Simulation summary

r²SCAN run on Mg2TiSiO6 (space group Cm), at the lattice parameters of Mg2SiGeO6 finished: reciprocal of the direction-averaged inverse hole effective mass = 3.747 m_e
rev-vdW-DF2 run on SI (space group Aea2) finished: reciprocal of the direction-averaged inverse hole effective mass = 0.545 m_e
LDA (VWN) run on In2O2ClBr (space group Pmm2) (remark: doubtful) finished: reciprocal of the direction-averaged inverse hole effective mass = 0.899 m_e
LDA run on Li2VNbO6 (space group R3), at the lattice parameters of Li2TaNbO6 finished: reciprocal of the direction-averaged inverse hole effective mass = 1.914 m_e
r2SCAN+rVV10 run on CdSnSi2O7 (space group C2), +1.5% biaxial strain in the (001) plane finished: reciprocal of the direction-averaged inverse hole effective mass = 1.855 m_e
WC run on paraelectric LiNbO3 (space group R-3c) finished: reciprocal of the direction-averaged inverse hole effective mass = 1.841 m_e
GLLB-SC run on Na2PdC2 (space group P-3m1), -1.2% biaxial strain in the (0001) plane (remark: doubtful) finished: reciprocal of the direction-averaged inverse hole effective mass = 0.823 m_e
PBEsol run on AuSi2N3 (space group Cmc21), (100) in-plane biaxial strain of -1.2% (remark: doubtful) finished: reciprocal of the direction-averaged inverse hole effective mass = 1.869 m_e
PBE+D3(BJ) run on ordered GaSe0.5S0.5 (space group P63mc), ε_biax = -1.5% in the (0001) plane, all other strains zero finished: reciprocal of the direction-averaged inverse hole effective mass = 0.337 m_e, strain energy per atom = 4.719 meV per atom, ⟨σ∥⟩ (tension positive) = -2.004 GPa
PBEsol+D3(BJ) run on CdZnSSe (space group P3m1) finished: reciprocal of the direction-averaged inverse hole effective mass = 0.289 m_e
PBEsol run on Mg3PH3 (space group Pm-3m) finished: reciprocal of the direction-averaged inverse hole effective mass = 0.701 m_e, shear modulus (VRH average) = 39.32 GPa, Hill-averaged Young's modulus = 95.04 GPa, single-crystal elastic constant C11 = 120.6 GPa, single-crystal elastic constant C12 = 21.24 GPa
LAK run on Y3Sc4N7 (space group C2/m), C2/m ordered phase, 48% dissimilar pairs finished: reciprocal of the direction-averaged inverse hole effective mass = 0.380 m_e
PBE+D4 run on Zn4Se2STe (space group Pm) finished: reciprocal of the direction-averaged inverse hole effective mass = 0.241 m_e
PBE run on W2MoO9 (space group Cmmm), +2% biaxial strain in the (001) plane, other dimensions held (remark: doubtful: the gap is so narrow that the bands may be inverted) finished: reciprocal of the direction-averaged inverse hole effective mass = 1.961 m_e
PBE run on LaYAl2O6 (space group I-42m) (remark: doubtful) finished: reciprocal of the direction-averaged inverse hole effective mass = 1.108 m_e
PBEsol run on BaTi2SnO6 (space group Fm-3m), at the lattice parameters of PbTi2SnO6 (remark: doubtful) finished: reciprocal of the direction-averaged inverse hole effective mass = 0.799 m_e